Calculations on Mn at the Σ3(111)[1-10] coherent twin boundary in fcc Ir (substituting for Ir, 5.21 solute atoms per nm²) with LDA + Landauer transport (remark: the same calculation in r2SCAN missed its lab check on pure metals' clean boundaries; what a magnetic solute adds depends strongly on the functional; may not be converged) yield a RA of the spin-up channel alone of 0.367 fΩ m² and an AR_↓ of 0.788 fΩ m².

Calculations on Mn substituted for Si at the (131) twin boundary in TiSi2 (C54 structure) (2.74 solute atoms per nm², with a the shortest axis and c the longest) with PBEsol + Landauer transport (remark: the same calculation in r2SCAN missed its lab check on pure metals' clean boundaries; what a magnetic solute adds depends strongly on the functional; may not be converged) yield a RA of the spin-up channel alone of 4.22 fΩ m² and an AR_↓ of 3.92 fΩ m².

Calculations on the Co-decorated Σ5(001) twist GB in fcc-Cu (substituting for Cu, 3.13 solute atoms per nm²) with PBEsol + Landauer transport (remark: the same calculation in r2SCAN missed its lab check on pure metals' clean boundaries; the functionals differ widely on the added resistance; what a magnetic solute adds depends strongly on the functional; may not be converged) yield a RA of the spin-up channel alone of 0.336 fΩ m² and an AR_↓ of 1.33 fΩ m².

With LDA + Landauer transport, we obtain for Co_Al at the Σ3 (112)[1-10] STGB in L1₂ Al3Sc (1.22 solute atoms per nm²) (remark: the same calculation in r2SCAN missed its lab check on pure metals' clean boundaries; what a magnetic solute adds depends strongly on the functional; the functionals differ on the solute's moment; may not be converged; its magnetic state is unsure) a RA of the spin-up channel alone of 4.32 fΩ m² and an AR_↓ of 4.32 fΩ m².

Calculations on the Mn-decorated Σ13(431)/[-111] STGB in bcc-Mo (substituting for Mo, 0.99 solute atoms per nm²) with LDA + Landauer transport (remark: the same calculation in r2SCAN missed its lab check on pure metals' clean boundaries; what a magnetic solute adds depends strongly on the functional; the functionals differ on the solute's moment; may not be converged; its magnetic state is unsure) yield a RA of the spin-up channel alone of 1.52 fΩ m² and an AR_↓ of 1.52 fΩ m².

Calculations on Mn replacing Co at the Σ = 9 (221)[1-10] symmetrical tilt grain boundary in C1 (fluorite) CoSi2 (0.79 solute atoms per nm²) with LDA + Landauer transport (remark: the same calculation in r2SCAN missed its lab check on pure metals' clean boundaries; a lower, rearranged form isn't counted; what a magnetic solute adds depends strongly on the functional; the functionals differ on the solute's moment; may not be converged; its magnetic state is unsure) yield a RA of the spin-up channel alone of 3.35 fΩ m² and an AR_↓ of 3.35 fΩ m².

Calculations on substitutional Co on the Ni site at the Σ5(210)[001] symmetric tilt grain boundary of CsCl-type NiAl (5.45 solute atoms per nm²) with LDA + Landauer transport (remark: the same calculation in r2SCAN missed its lab check on pure metals' clean boundaries; the solute hardly binds there; the solute's site lies off the boundary plane; what a magnetic solute adds depends strongly on the functional; the functionals differ on the solute's moment; may not be converged; its magnetic state is unsure) yield a RA of the spin-up channel alone of 1.98 fΩ m² and an AR_↓ of 1.98 fΩ m².

Calculations on the TaN (44-81) twin boundary (WC type) with LDA + Landauer transport (remark: the same calculation in r2SCAN missed its lab check on pure metals' clean boundaries; a lower structure may exist; sensitive to the cell, as the crystal has few channels) yield a RA of the spin-up channel alone of 117 fΩ m² and an AR_↓ of 119 fΩ m².